(101)-oriented alpha-cristobalite SiO2 with 4.9 Q3 Si-OH surface sites per nm², band of the bend of OH bonded to Si (mixed with the Si-O stretch of OH bonded to Si; 3 modes per cell) at the reacting site after the step O-H* + HfCl4 → O-HfCl3* + HCl, simulation cell of 1.6 nm² by r²SCAN+rVV10 (remark: such values missed their lab check in r2SCAN+rVV10; the product may have lower forms; less sure, as it couples to atoms that were held) -> harmonic wavenumber (intensity-weighted mean) 877 cm-1, harmonic wavenumber with D in place of H 724 cm-1